Simulation summary

| Crystal | Case | Method | Remark | Result |
|---|---|---|---|---|
| amorphous oxide of In and Zn in the atomic ratio 1:2 | O atom (bonded to 1 In and 3 Zn; 3.60 Å from the defect) at an O vacancy with one H 4.2 Å away (charge -1; as H on metal; the missing O was bonded to 2 In and 2 Zn; the metals nearest to the vacant site are In at 1.6 Å, Zn at 2.0 Å, Zn at 2.5 Å, In at 3.1 Å and Zn at 3.3 Å) | LAK on r2SCAN geometries | such values missed their lab check; a learned potential made the glass; it may ionize in a larger cell; metals trap two of the electrons, and in HSE06 such forms are almost never as stable as charge +1; the sign means little, as η is near 1 | ¹⁷O C_Q 2.42 MHz |
| amorphous multicomponent oxide with In, Ga and Zn cations in a mole ratio of 2:1:3 | O atom (bonded to 1 In, 2 Ga and 1 Zn at 1.83 to 2.40 Å), quenched, defect-free, sample ID 6 | r2SCAN with semicore states | such values missed their lab check; a learned potential made the glass | ¹⁷O C_Q 3.21 MHz |
| amorphous oxide of In and Zn in the atomic ratio 5:1 | O atom (bonded to 3 In; 3.87 Å from the defect) at an O vacancy holding two H (charge 0; as two H on metals; the missing O was bonded to 2 In and 1 Zn; nearest metals Zn at 1.9 Å, In at 2.2 Å, In at 2.4 Å, Zn at 3.2 Å and In at 3.4 Å) | LAK on r2SCAN geometries | such values missed their lab check; a learned potential made the glass; the structure isn't a minimum in HSE06 | ¹⁷O C_Q 2.73 MHz |
| amorphous oxide of In and Zn in the atomic ratio 1:3 | O atom (bonded to 1 In and 3 Zn; 3.38 Å from the defect) at an O vacancy holding one H (charge +1; as H on metal; the missing O was bonded to 1 In and 3 Zn; nearest metals Zn at 1.8 Å, Zn at 2.0 Å, In at 2.4 Å, Zn at 2.5 Å and Zn at 3.0 Å) | HSE06 on r2SCAN geometries | such values missed their lab check; a learned potential made the glass | ¹⁷O C_Q -3.42 MHz |
| amorphous multicomponent oxide with In, Ga and Zn cations in a mole ratio of 1:2:1 | O atom (bonded to 2 In and 2 Ga; 3.90 Å from the defect) at interstitial H (charge +1; as a hydroxyl; nearest metals Zn at 2.4 Å, Ga at 2.4 Å, In at 2.6 Å, In at 2.6 Å and In at 2.7 Å) | DFT (r2SCAN) | such values missed their lab check; a learned potential made the glass | ¹⁷O C_Q 4.39 MHz; EFG asymmetry parameter η 0.47 |
| amorphous In-Ga-Zn oxide (In:Ga:Zn = 1:3:6) | O atom (bonded to 2 Ga and 1 Zn at 1.82 to 1.98 Å), defect-free, quenched sample 7 | r2SCAN with semicore states | such values missed their lab check; a learned potential made the glass | ¹⁷O C_Q 5.50 MHz |
| amorphous oxide of In and Zn in the atomic ratio 2:1 | O atom (bonded to 3 In and 1 Zn; 2.90 Å from the defect) at an O vacancy holding one H (charge -1; as H on metal; the missing O was bonded to 3 In and 1 Zn; nearest metals In at 1.8 Å, In at 2.3 Å, Zn at 2.7 Å, In at 3.7 Å and In at 3.8 Å) | LAK on r2SCAN geometries | such values missed their lab check; a learned potential made the glass; it may ionize in a larger cell; metals trap two of the electrons, and in HSE06 such forms are almost never as stable as charge +1; the sign means little, as η is near 1 | ¹⁷O C_Q 1.30 MHz |
| amorphous oxide of Ga and Zn in the atomic ratio 2:1 | O atom (bonded to 3 Ga at 1.87 to 1.93 Å) (the lower in coupling of 2 such), quenched, defect-free, sample ID 6 | r2SCAN with semicore states | such values missed their lab check; a learned potential made the glass | ¹⁷O C_Q 5.94 MHz |
| am-InGaZnO4 | O atom (bonded to 2 Ga and 2 Zn; 3.93 Å from the defect) at interstitial H (charge +1; as a hydroxyl; nearest metals In at 2.5 Å, Zn at 2.5 Å, Zn at 2.5 Å, Ga at 2.8 Å and Zn at 3.1 Å) | LAK on r2SCAN geometries | such values missed their lab check; a learned potential made the glass | ¹⁷O C_Q 3.70 MHz |
| amorphous multicomponent oxide with In, Ga and Zn cations in a mole ratio of 2:1:1 | O atom (neighbours Zn at 2.05 Å (which has 4 O), In at 2.16 Å (5 O), In at 2.16 Å (5 O), In at 2.38 Å (6 O); 2.57 Å from the defect) at an O vacancy holding one H (charge -1; as H on metal; the missing O was bonded to 1 Ga and 2 Zn; nearest metals Zn at 1.6 Å, Ga at 1.6 Å, Zn at 2.6 Å, Zn at 2.7 Å and Zn at 3.4 Å) | DFT (r2SCAN) | such values missed their lab check; a learned potential made the glass; it may ionize in a larger cell; metals trap two of the electrons, and in HSE06 such forms are almost never as stable as charge +1 | ¹⁷O C_Q -1.06 MHz; EFG asymmetry parameter η 0.68 |
| amorphous oxide of In and Ga in the atomic ratio 1:1 | O atom (bonded to 1 In and 2 Ga; 2.92 Å from the defect) at interstitial H (charge +1; as a hydroxyl; nearest metals In at 2.5 Å, In at 2.6 Å, In at 2.7 Å, Ga at 2.8 Å and Ga at 2.8 Å) | HSE06 on r2SCAN geometries | such values missed their lab check; a learned potential made the glass; includes a lasting rearrangement of the glass | ¹⁷O C_Q 6.33 MHz |
| amorphous multicomponent oxide with In, Ga and Zn cations in a mole ratio of 5:1:3 | O atom (bonded to 2 In and 1 Zn; 2.90 Å from the defect) at an O vacancy with one H 2.5 Å away (charge -1; as H on metal; the missing O was bonded to 2 In, 1 Ga and 1 Zn; the metals nearest to the vacant site are In at 1.8 Å, In at 1.9 Å, In at 2.7 Å, In at 3.3 Å and Ga at 3.6 Å) | HSE06 on r2SCAN geometries | such values missed their lab check; a learned potential made the glass; it may ionize in a larger cell; metals trap two of the electrons, and in HSE06 such forms are almost never as stable as charge +1 | ¹⁷O C_Q 3.60 MHz |
| amorphous oxide of In and Ga in the atomic ratio 2:1 | O atom (bonded to 3 In and 1 Ga; 3.26 Å from the defect) at interstitial H (charge +1; as a hydroxyl; nearest metals In at 2.3 Å, In at 2.6 Å, In at 2.7 Å, In at 2.7 Å and Ga at 3.0 Å) | HSE06 on r2SCAN geometries | such values missed their lab check; a learned potential made the glass | ¹⁷O C_Q -3.87 MHz |
| amorphous multicomponent oxide with In, Ga and Zn cations in a mole ratio of 3:2:1 | O atom (bonded to 2 In and 2 Ga; to 1 In and 2 Ga without the defect; 3.26 Å from the defect) at an O vacancy holding one H (charge -1; as H on metal; the missing O was bonded to 1 In, 1 Ga and 1 Zn; nearest metals In at 1.9 Å, Ga at 2.0 Å, Zn at 2.4 Å, In at 2.5 Å and Ga at 3.0 Å) | DFT (r2SCAN) | such values missed their lab check; a learned potential made the glass; it may ionize in a larger cell; metals trap two of the electrons, and in HSE06 such forms are almost never as stable as charge +1; includes a lasting rearrangement of the glass | ¹⁷O C_Q 2.32 MHz; EFG asymmetry parameter η 0.41 |
| amorphous multicomponent oxide with In, Ga and Zn cations in a mole ratio of 1:4:1 | O atom (bonded to 3 Ga; 2.80 Å from the defect) at interstitial H (charge -1; as a hydroxyl; nearest metals Ga at 2.3 Å, Ga at 2.4 Å, Ga at 2.6 Å, Ga at 2.7 Å and Ga at 2.8 Å) | DFT (r2SCAN) | such values missed their lab check; a learned potential made the glass; metals trap two of the electrons, and in HSE06 such forms are almost never as stable as charge +1; includes a lasting rearrangement of the glass | ¹⁷O C_Q 3.11 MHz; EFG asymmetry parameter η 0.62 |
| amorphous Ga-Zn oxide (Ga:Zn = 5:1) | O atom (bonded to 3 Ga; 2.93 Å from the defect) at an O vacancy (charge 0; the missing O was bonded to 3 Ga and 1 Zn; nearest metals Ga at 1.6 Å, Ga at 1.8 Å, Ga at 2.1 Å, Zn at 2.7 Å and Ga at 3.5 Å) | LAK on r2SCAN geometries | such values missed their lab check; a learned potential made the glass | ¹⁷O C_Q 5.43 MHz |
| amorphous Ga-Zn oxide (Ga:Zn = 1:5) | O atom (neighbours Zn at 1.94 Å (which has 4 O), Zn at 1.95 Å (4 O), Zn at 1.97 Å (4 O), Zn at 2.09 Å (4 O); 2.63 Å from the defect) at interstitial H (charge -1; as H on metal; nearest metals Zn at 1.8 Å, Zn at 1.8 Å, Zn at 2.6 Å, Zn at 2.8 Å and Zn at 2.8 Å) | DFT (r2SCAN) | such values missed their lab check; a learned potential made the glass; usually not the lowest form at this charge | ¹⁷O C_Q 2.95 MHz; EFG asymmetry parameter η 0.55 |
| amorphous In-Ga-Zn oxide (In:Ga:Zn = 2:3:1) | O atom (bonded to 3 In and 1 Zn; 3.06 Å from the defect) at an O vacancy holding one H (charge -1; as H on metal; the missing O was bonded to 1 In and 2 Ga; nearest metals In at 1.8 Å, Ga at 1.8 Å, Ga at 2.4 Å, Zn at 2.8 Å and In at 2.9 Å) | HSE06 on r2SCAN geometries | such values missed their lab check; a learned potential made the glass; metals trap two of the electrons, and in HSE06 such forms are almost never as stable as charge +1 | ¹⁷O C_Q -1.61 MHz |
| amorphous oxide of In and Ga in the atomic ratio 1:2 | O atom (bonded to 1 In and 2 Ga at 1.85 to 2.06 Å), quenched, defect-free, sample ID 5 | r2SCAN with semicore states | such values missed their lab check; a learned potential made the glass | ¹⁷O C_Q 6.76 MHz |
| amorphous multicomponent oxide with In, Ga and Zn cations in a mole ratio of 1:1:2 | O atom (bonded to 2 In and 1 Zn; 3.37 Å from the defect) at an O vacancy holding one H (charge +1; as H on metal; the missing O was bonded to 2 In and 2 Zn; nearest metals Zn at 1.7 Å, In at 2.2 Å, In at 2.5 Å, Zn at 2.7 Å and Ga at 3.2 Å) | DFT (r2SCAN) | such values missed their lab check; a learned potential made the glass | ¹⁷O C_Q 4.38 MHz; EFG asymmetry parameter η 0.75 |
| amorphous multicomponent oxide with In, Ga and Zn cations in a mole ratio of 2:1:2 | O atom (bonded to 1 In, 1 Ga and 1 Zn; 2.90 Å from the defect) at an O vacancy holding two H (charge 0; as two H on metals; the missing O was bonded to 1 In, 1 Ga and 1 Zn; nearest metals Ga at 1.7 Å, Zn at 2.1 Å, In at 2.2 Å, Zn at 3.4 Å and Ga at 3.5 Å) | HSE06 on r2SCAN geometries | such values missed their lab check; a learned potential made the glass | ¹⁷O C_Q 4.73 MHz |
| amorphous oxide of Ga and Zn in the atomic ratio 1:2 | O atom (bonded to 1 Ga and 2 Zn; 2.71 Å from the defect) at an O vacancy holding one H (charge -1; as H on metal; the missing O was bonded to 4 Zn; nearest metals Zn at 1.8 Å, Zn at 1.8 Å, Zn at 2.0 Å, Zn at 2.2 Å and Ga at 3.1 Å) | HSE06 on r2SCAN geometries | such values missed their lab check; a learned potential made the glass; it may ionize in a larger cell; metals trap two of the electrons, and in HSE06 such forms are almost never as stable as charge +1; the sign means little, as η is near 1 | ¹⁷O C_Q 4.92 MHz |
| amorphous multicomponent oxide with In, Ga and Zn cations in a mole ratio of 5:1:6 | O atom (bonded to 2 In and 2 Zn; 2.86 Å from the defect) at an O vacancy holding two H (charge +2; as one H on metal and a hydroxyl; the missing O was bonded to 4 Zn; nearest metals Zn at 1.9 Å, Zn at 1.9 Å, Zn at 2.0 Å, Zn at 2.0 Å and Ga at 3.6 Å) | HSE06 on r2SCAN geometries | such values missed their lab check; a learned potential made the glass; the sign means little, as η is near 1 | ¹⁷O C_Q -4.39 MHz |
| amorphous oxide of Ga and Zn in the atomic ratio 1:1 | O atom (of a hydroxyl; neighbours Ga at 1.98 Å (which has 5 O), Zn at 1.98 Å (4 O), Zn at 2.00 Å (4 O); H at 1.019 Å; 1.02 Å from the defect) at interstitial H (charge +1; as a hydroxyl; nearest metals Zn at 2.3 Å, Ga at 2.3 Å, Zn at 2.4 Å, Ga at 2.6 Å and Ga at 2.6 Å) | DFT (r2SCAN) | such values missed their lab check; a learned potential made the glass | ¹⁷O C_Q -2.72 MHz; EFG asymmetry parameter η 0.21 |
| amorphous In-Zn oxide (In:Zn = 1:5) | O atom (bonded to 4 Zn at 1.93 to 2.09 Å), defect-free, quenched sample 5 | LAK on r2SCAN geometries | such values missed their lab check; a learned potential made the glass | ¹⁷O C_Q -2.45 MHz |
| am-Ga2O3 | O atom (bonded to 3 Ga; 1.62 Å from the defect) at interstitial H (charge +1; as a hydroxyl; nearest metals Ga at 2.4 Å, Ga at 2.4 Å, Ga at 2.6 Å, Ga at 2.7 Å and Ga at 3.4 Å) | HSE06 on r2SCAN geometries | such values missed their lab check; a learned potential made the glass | ¹⁷O C_Q -4.25 MHz |
| amorphous oxide of In and Ga in the atomic ratio 3:1 | O atom (bonded to 2 In and 2 Ga at 2.00 to 2.16 Å), quenched, defect-free, sample ID 6 | LAK on r2SCAN geometries | such values missed their lab check; a learned potential made the glass | ¹⁷O C_Q -1.51 MHz |
| am-In2O3 | O atom (bonded to 4 In at 2.11 to 2.44 Å), quenched, defect-free, sample ID 5 | r2SCAN with semicore states | such values missed their lab check; a learned potential made the glass | ¹⁷O C_Q -2.96 MHz |
| amorphous multicomponent oxide with In, Ga and Zn cations in a mole ratio of 10:1:1 | O atom (bonded to 2 In and 1 Ga; to 3 In and 1 Ga without the defect; 3.10 Å from the defect) at interstitial H (charge -1; as H on metal; nearest metals In at 1.8 Å, In at 2.8 Å, Zn at 2.9 Å, Ga at 3.2 Å and In at 3.2 Å) | LAK on r2SCAN geometries | such values missed their lab check; a learned potential made the glass; usually not the lowest form at this charge; includes a lasting rearrangement of the glass | ¹⁷O C_Q 3.59 MHz |